r2SCAN meta-GGA run on CdAl4Sb4S (No. 160) finished: non-SOC r2SCAN band gap = 1.03 eV
r2SCAN meta-GGA run on Sc2RuGe2 (No. 127) finished: magnitude of e²qQ/h at the Ru site = 49.5 MHz, highest pure quadrupole resonance frequency of ruthenium = 14.9 MHz, main component V_zz of the EFG tensor at Ge = 7.86 ×10²¹ V/m², η_Q(Ge) = 0.16, magnitude of e²qQ/h at the Ge site = 37.2 MHz, highest pure quadrupole resonance frequency of germanium = 6.19 MHz
r2SCAN meta-GGA run on Ag3SnF7 (No. 8) finished: density of states effective mass for electrons = 0.46 m_e, N_c at 300 K = 7.8e+18 cm^-3, energy distance from the lowest conduction band to the next = 4.35 eV, hole effective mass = 23 m_e, hole DOS effective mass = 20 m_e, effective density of states in the valence band at 300 K = 2.2e+21 cm^-3
r2SCAN meta-GGA run on SrRhAsF (No. 129) finished: main component V_zz of the EFG tensor at As = -4.40 ×10²¹ V/m², η_Q(As) = 0.00, magnitude of e²qQ/h at the As site = 33.1 MHz, highest pure quadrupole resonance frequency of arsenic = 16.5 MHz, main component V_zz of the EFG tensor at F = 0.79 ×10²¹ V/m², η_Q(F) = 0.00
r2SCAN shifted to the HSE06 gap run on Mg5CdO6 (No. 12) finished: long-wavelength limit of the optical refractive index n_∞ = 1.78, optical permittivity ε_opt = 3.17, n at 589 nm = 1.80, optical birefringence (λ → ∞) = 0.004, double refraction for 589 nm light = 0.004, constringence = 48
r2SCAN meta-GGA run on γ-Y2Si2O7 (P21/c) finished: main component V_zz of the EFG tensor at Y = 9.65 ×10²¹ V/m², η_Q(Y) = 0.44, main component V_zz of the EFG tensor at Si = 1.93 ×10²¹ V/m², η_Q(Si) = 0.55
r2SCAN meta-GGA run on Mg3Pt2Zn4 (P-3m1) finished: CIE L* = 76, CIELAB a* = 21, b* value = 9, C* = 23
r2SCAN meta-GGA run on CaCrO4 (No. 63) finished: elastic tensor component C44 = 35.7 GPa, elastic tensor component C55 = 8.3 GPa, elastic tensor component C66 = 19.6 GPa